Calculated properties

With HSE, we obtain for Al2GeSe in Pna21 a calculated lowest direct bandgap of 2.13 eV, a calculated band gap with SOC of 1.90 eV, a theoretical density of 3.59 g/cm3 and an energy relative to the most stable decomposition products of 19 meV/atom.